DFT results

rev-vdW-DF2 gives MoO2Cl2 adsorbed on Si-terminated hexagonal MoSi2(10-11) a longest Mo–O bond in the adsorbed species of 1.95 angstrom.